DFT results

When Be$_3$CrN$_4$ in P$\bar{4}$3m is calculated with DFT (r2SCAN), the mean LO-phonon energy E$_{LO}$ is 110 meV, the ε$_∞$ (polaron model input) is 7.20 and the ε$_{static}$ (polaron model input) is 17.4.
We ran DFT (r2SCAN) on Fe$_4$AlGe in C2/m and found that its E$_f$ is -0.1 eV atom⁻¹.
When Th$_4$CSe$_3$ in R$\bar{3}$m is calculated with DFT (r2SCAN), the E$_f$ is -1.5 eV atom⁻¹.
We ran DFT (r2SCAN) on Mn3ScO6 in P1 and found that its atomic volume is 10 Å^3/atom.
We ran r²SCAN+U on NbMoO$_4$ in P2$_1$2$_1$2 and found that its atomic volume is 12 Å^3/atom.
We ran DFT (r2SCAN) on LiO2 in Cccm and found that its total magnetic moment per atom is 0.0 μB/atom.
We ran ensemble Monte Carlo (on r²SCAN's valleys corrected by HSE06) on 4H-GaP (bands: hse06, direction: fastest, kelvin: 300, field: 100, length: 50) and found that its μ$_e$ along the field (Monte Carlo) is 390 cm²/(V s).
When CaMgMn2O4 in Pc is calculated with DFT (r2SCAN), the largest site-resolved magnetic moment is 3.89 μ_B, the magnetization is 0.00 T and the energy of the lowest non-ferromagnetic order relative to the ferromagnetic state is -126 meV per magnetic atom.